Calculated properties

formula	system	method	remark	intrinsic coercive field from max. dE/dP along the path, forward switching [MV/cm]	backward-switching intrinsic Ec, from the steepest gradient of the energy–polarization path [MV/cm]
vacancy-compensated Ca-doped Pca2₁ Hf0.5Zr0.5O2, Ca on 6.25% of cation sites and vacancies on 3.12% of O sites	(001) film, 0% biaxial strain, Hf15Zr15Ca2O62 SQS cell, homogeneous polarization switching with polar and spacer layers interchanged	LDA	the same calculation in r2SCAN+rVV10 missed its lab check; real films switch at far lower fields	7.3	2.9
polar orthorhombic (Pca21) HfO2 with La on 6.25% of the cation sites and Ta on 6.25% of the cation sites	Hf28La2Ta2O64 SQS (one configuration), (001) film strained biaxially by 0%, collective polarization reversal, o-t-o path	GGA-PBEsol	the same calculation in r2SCAN+rVV10 missed its lab check; the tetragonal structure is distorted; real films switch at far lower fields	12.8	14.4
polar orthorhombic (Pca21) ZrO2 with La on 6.25% of the cation sites and H on 3.12% of the anion sites	stress-free, one quasi-random Zr30La2O62H2 cell, uniform polarization reversal through the tetragonal structure	GGA-PBEsol	the same calculation in r2SCAN+rVV10 missed its lab check; real films switch at far lower fields	9.4	5.3
N-substituted o-ZrO2 (Pca2₁, polar) with N on 3.12% of anion sites and compensating vacancies on 1.56% of O sites	(001) film, -2% biaxial strain, Zr32O61N2 supercell, uniform polarization reversal via the tetragonal phase	r²SCAN+rVV10	this method missed its lab check; real films switch at far lower fields	8.8	6.9
non-centrosymmetric orthorhombic Pca21 ZrO2 with Se on 1.56% of the anion positions	σ = 0, Zr32O63Se cell, uniform +P → tetragonal → −P switching	LDA	the same calculation in r2SCAN+rVV10 missed its lab check; the tetragonal structure is distorted; real films switch at far lower fields	12.7	12.9
N-substituted o-HfO2 (Pca2₁, polar) with N on 3.12% of anion sites and compensating vacancies on 1.56% of O sites	Hf32O61N2 supercell of a (001) film at -2% biaxial strain, uniform switching path where polar and spacer layers trade places in function	GGA-PBEsol	the same calculation in r2SCAN+rVV10 missed its lab check; real films switch at far lower fields	16.5	11.8
polar orthorhombic (Pca21) HfO2 with Al on 12.5% of the cation sites and Mo on 6.25% of the cation sites	unstressed, one Hf26Al4Mo2O64 SQS, uniform polarization inversion, polar → tetragonal → reversed polar	r²SCAN+rVV10	this method missed its lab check; the path passes a structure below both polar states; the tetragonal structure is distorted; real films switch at far lower fields	11.6	16.7
polar orthorhombic (Pca21) HfO2 with Y on 6.25% of the cation sites and compensating vacancies on 1.56% of the O sites	(001) film at -3% biaxial strain, one quasi-random Hf30Y2O63 cell, uniform polarization reversal through the tetragonal structure	r²SCAN	the same calculation in r2SCAN+rVV10 missed its lab check; real films switch at far lower fields	15.4	12.8
vacancy-compensated In-doped Pca2₁ ZrO2, In on 6.25% of cation sites and vacancies on 1.56% of O sites	(001) film, -2% biaxial strain, Zr30In2O63 SQS cell, homogeneous polarization switching with polar and spacer layers interchanged	r²SCAN	the same calculation in r2SCAN+rVV10 missed its lab check; real films switch at far lower fields	8.3	7.3
wurtzite-type AlN with yttrium on 25% of the cation sites, filling adjoining basal planes sequentially	zero stress, Al36Y12N48 supercell, homogeneous polarization switching via the layered hexagonal phase	r²SCAN	the same calculation in r2SCAN+rVV10 missed its lab check; real films switch at far lower fields	37.6	37.8
vacancy-compensated Ga-doped Pca2₁ Hf0.25Zr0.75O2, Ga on 6.25% of cation sites and vacancies on 1.56% of O sites	σ = 0, one Zr23Hf7Ga2O63 SQS supercell, coherent polarization reversal with polar/spacer layer exchange	GGA-PBEsol	the same calculation in r2SCAN+rVV10 missed its lab check; real films switch at far lower fields	6.2	4.7
polar orthorhombic (Pca21) HfO2 with Sr on 3.12% of the cation sites and Nb on 6.25% of the cation sites	σ = 0, one Hf29Nb2SrO64 SQS supercell, coherent polarization reversal with polar/spacer layer exchange	GGA-PBEsol	the same calculation in r2SCAN+rVV10 missed its lab check; another path to the same state is lower; real films switch at far lower fields	14.4	12.6
polar orthorhombic (Pca21) ZrO2 with Be on 3.12% of the cation sites and compensating vacancies on 1.56% of the O sites	(001) film at +2% biaxial strain, one quasi-random Zr31BeO63 cell, uniform polarization reversal with oxygen crossing the cation planes, through Pbcm	r²SCAN	the same calculation in r2SCAN+rVV10 missed its lab check; real films switch at far lower fields	21.6	13.5
vacancy-compensated Cr-doped Pca2₁ HfO2, Cr on 12.5% of cation sites and vacancies on 3.12% of O sites	σ = 0, one Hf28Cr4O62 SQS supercell, coherent polarization reversal with polar/spacer layer exchange	GGA-PBEsol	the same calculation in r2SCAN+rVV10 missed its lab check; another path to the same state is lower; real films switch at far lower fields	16.4	15.1
cation–anion codoped Pca2₁ Hf0.5Zr0.5O2 (Al on 6.25% of cation sites, H on 3.12% of anion sites)	unstressed, one Hf15Zr15Al2O62H2 SQS, uniform polarization inversion, polar → tetragonal → reversed polar	r²SCAN+rVV10	this method missed its lab check; real films switch at far lower fields	9.2	6.8
polar orthorhombic (Pca21) Hf0.5Zr0.5O2 with Al on 6.25% of the cation sites and F on 3.12% of the anion sites	stress-free, one quasi-random Hf15Zr15Al2O62F2 cell, uniform polarization reversal with the polar and spacer layers swapping roles	r²SCAN	the same calculation in r2SCAN+rVV10 missed its lab check; another path to the same state is lower; real films switch at far lower fields	9.4	7.2
Hf0.5Zr0.5O2 (Pca2₁)	biaxially strained (-2%) (101) film, single Hf16Zr16O64 SQS, coherent polarization reversal, O-crossing path through Pbcm (cation planes traversed)	r²SCAN+rVV10	this method missed its lab check; real films switch at far lower fields	13.8	13.9
cation–anion codoped Pca2₁ ZrO2 (La on 3.12% of cation sites, Cl on 1.56% of anion sites)	σ = 0, one Zr31LaO63Cl SQS supercell, coherent polarization reversal with polar/spacer layer exchange	r²SCAN+rVV10	this method missed its lab check; another path to the same state is lower; real films switch at far lower fields	13.4	10.0
polar orthorhombic (Pca21) Hf0.75Zr0.25O2 with Si on 3.12% of the cation sites	stress-free, one quasi-random Hf23Zr8SiO64 cell, uniform polarization reversal with the polar and spacer layers swapping roles	r²SCAN	the same calculation in r2SCAN+rVV10 missed its lab check; another path to the same state is lower; real films switch at far lower fields	10.5	10.6
polar orthorhombic (Pca21) HfO2 with La on 3.12% of the cation sites and H on 1.56% of the anion sites	stress-free, one quasi-random Hf31LaO63H cell, uniform polarization reversal with the polar and spacer layers swapping roles	r²SCAN+rVV10	this method missed its lab check; another path to the same state is lower; real films switch at far lower fields	16.7	14.8
polar orthorhombic (Pca21) Hf0.5Zr0.5O2 with La on 3.12% of the cation sites and P on 3.12% of the cation sites	σ = 0, one Hf15Zr15LaPO64 SQS supercell, coherent polarization reversal with polar/spacer layer exchange	r²SCAN	the same calculation in r2SCAN+rVV10 missed its lab check; real films switch at far lower fields	11.4	6.8
polar orthorhombic (Pca21) Hf0.5Zr0.5O2 with Ba on 6.25% of the cation sites and compensating vacancies on 3.12% of the O sites	(111) film at -2% biaxial strain, one quasi-random Hf15Zr15Ba2O62 cell, uniform polarization reversal with oxygen crossing the cation planes, through Pbcm	GGA-PBEsol	the same calculation in r2SCAN+rVV10 missed its lab check; real films switch at far lower fields	15.3	17.0
vacancy-compensated La-doped Pca2₁ Hf0.25Zr0.75O2, La on 6.25% of cation sites and vacancies on 1.56% of O sites	unstressed, one Zr23Hf7La2O63 SQS, uniform polarization inversion, polar → tetragonal → reversed polar	GGA-PBEsol	the same calculation in r2SCAN+rVV10 missed its lab check; real films switch at far lower fields	8.1	4.3
polar orthorhombic (Pca21) HfO2 with Al on 6.25% of the cation sites and Ta on 6.25% of the cation sites	(001) film, 0% biaxial strain, Hf28Al2Ta2O64 SQS cell, homogeneous polarization switching with polar and spacer layers interchanged	LDA	the same calculation in r2SCAN+rVV10 missed its lab check; real films switch at far lower fields	24.1	23.2